## (21-30)-plane 180° domain wall of wz-CuBr, array of kinks spaced 2.5 cells apart on an IDB*, wall moves as the kinks move, -3% equibiaxial strain in the (0001) plane
r2SCAN+rVV10 results
remark: this method missed its lab check
lattice expansion perpendicular to the wall plane: -24 pm